Calculated properties

gas-phase dissociative ionization e⁻ + Ga(iPr)3 → Ga(iPr)2 + iPr⁺ + 2 e⁻ by B2GP-PLYP-D3(BJ)//ωB97X-D3(BJ) (remark: not checked against measurements) => 0 K thermochemical threshold energy 10.09 eV
α-quartz SiO2(0001) with 9.7 geminal silanols per nm², etch step (*O)2SiF(OH) + HF(g) + HF(g) → (*O)SiF2(OH) + *OH + HF(g) (HF breaking the Si-O back bond, with a second HF as the proton's relay), 1.44 nm² cell by transition-state theory on rev-vdW-DF2//r2SCAN+rVV10 (remark: r2SCAN+rVV10 missed its lab check on barriers; a higher saddle may lie on the way; the saddle may be that of another motion) => lg(k/s⁻¹) at 25 °C, reactant already adsorbed -16.4, lg(k/s⁻¹) at 250 °C, reactant already adsorbed -4.2, lg(k/s⁻¹) at 600 °C, reactant already adsorbed 2.3
reaction MoO(Cp)* → Mo(Cp)* + O* on Mo(110) by r2SCAN+rVV10//rev-vdW-DF2 (remark: the same calculation in rev-vdW-DF2 missed its lab check; the barrier may be too low, as DFT didn't follow the whole path) => intrinsic activation energy of the surface step, from the adsorbed reactant 0.56 eV
Si(110) covered with adsorbed hydrogen, reaction Ga(CH3)3(g) + H* → Ga(CH3)2* + CH4(g) (exchange with a surface group; the two bonds swap partners) at a surface Si atom, A_cell = 1.25 nm² by r2SCAN+rVV10 => TS bond length of the new Ga-Si bond 2.72 angstrom, TS bond length of the new C-H bond 1.57 angstrom, saddle-point distance R(Ga···C) of the bond broken in the reaction 2.16 angstrom, saddle-point distance R(Si···H) of the bond broken in the reaction 1.94 angstrom, lower bound for the imaginary frequency ν‡ at the saddle point 1231 1/cm
a-In-Zn-O (cation ratio In:Zn = 1:5), Zn atom (bonded to 5 O; to 4 O without the defect; 3.05 Å from the defect) at an O vacancy (charge +2; the missing O was bonded to 3 In; nearest metals In at 2.1 Å, In at 2.3 Å, In at 2.9 Å, Zn at 2.9 Å and Zn at 3.1 Å) by LAK on r2SCAN geometries (remark: such values missed their lab check; a learned potential made the glass; includes a lasting rearrangement of the glass) => ⁶⁷Zn NQCC (C_Q) -23.5 MHz
one In adatom on free-standing monolayer 1H-MoS₂ with one Mo replaced by Re by r2SCAN+rVV10 (remark: this method missed its lab check) => E_b at the lowest-energy site, relative to the free atom (positive = bound) 1.67 eV, ΔE_TS for atom permeation, referenced to the gas-phase atom 4.20 eV, E_f at the lowest-energy site (μ_In = bulk In) 0.97 eV, transition-state energy of through-layer migration, bulk indium as reference 6.84 eV, energy of the lowest-energy site referenced to the adatom on the pristine sheet -0.27 eV, energy at the through-sheet saddle point with respect to an adatom on the defect-free sheet 5.60 eV
surface reaction SiCl₂N(CH₃)₂* → SiClN(CH₃)₂* + Cl* on the Si-terminated PtSi(011) surface (axes b < a < c) by RPBE//rev-vdW-DF2 (remark: not checked against measurements) => reaction energy E_rxn, non-interacting separate adsorbates -0.43 eV
gas-phase reaction Ge(NiPr2)4 → GeH(NiPr2)3 + iPrN=CMe2 by PBE0-D3(BJ) => magnitude of the imaginary frequency at the transition state 587 1/cm, breaking C-H bond length in the transition state 1.296 angstrom, breaking Ge-N bond length in the transition state 2.512 angstrom, Ge-H distance of the forming bond at the TS 1.765 angstrom
short-circuited metal-ferroelectric-metal stack of orthorhombic Pca2_1 ZrO₂(001) with VO₂-terminated SrVO₃(001) on both sides, 8 cation planes thick, cubic perovskite SrVO3 strained to fit the film, abrupt single-domain model, polarization counted from cubic fluorite by PBEsol with a finer k-mesh on r2SCAN+rVV10 geometries (remark: the same calculation in r2SCAN+rVV10 missed its lab check; the electrode is strained by up to 6.3%; an electrode reconstructed; sensitive to spin; includes any change in the interface's bonding) => change in electron Schottky barrier height on polarization reversal (P away from minus toward the electrode) -1.08 eV
clean (0001) facet of Ru, reaction Hf(NMe2)4 → C8H23HfN4* + H* (by C-H scission; Hf(NMe2)4 = tetrakis(dimethylamido)hafnium) at a full inhibitor layer of 1,3-dimethylimidazol-2-ylidene (bound by IMe → C5H7N2* + ½ H2; 3.8 per nm²), in-plane cell area 1.57 nm² by r2SCAN+rVV10 (remark: not checked against measurements; a higher saddle may lie on the way) => transition-state energy relative to the separated reactants 2.26 eV, activation energy from the adsorbed state 3.00 eV, ΔE_TS = E_TS(with inhibitor) − E_TS(without inhibitor), best site on each surface 5.84 eV
bare TiN(100), O atom (bonded to Ti of the surface; one of 3 alike) of reacted O3 (split into 3 × O (on Ti)), coverage 0.86 per nm² by RPBE ΔSCF on r2SCAN+rVV10 geometries (remark: its lab check passed, but had no case like this; other products may be lower) => O 1s binding energy (referenced to the Fermi level, calibrated to one measured line) 528.72 eV
InGaZnO₄ in the amorphous phase, Zn atom (neighbours O at 1.96, 1.97, 2.01 and 2.17 Å; nearest metal Ga at 2.99 Å; 2.08 Å from the defect) at an O vacancy (charge +1; the missing O was bonded to 1 In, 1 Ga and 2 Zn; nearest metals Ga at 1.8 Å, Zn at 2.1 Å, Zn at 2.1 Å, In at 2.7 Å and In at 3.2 Å) by LAK on r2SCAN geometries (remark: not checked against measurements; a learned potential made the glass; the isotropic part lacks core polarization; this form is never the stable one in HSE06) => isotropic ⁶⁷Zn hyperfine coupling constant 67.9 MHz, principal ⁶⁷Zn HFCC (smallest in magnitude) 62.7 MHz, ⁶⁷Zn HFC tensor principal value of intermediate magnitude 66.2 MHz, principal value of A(⁶⁷Zn) with the largest magnitude 74.9 MHz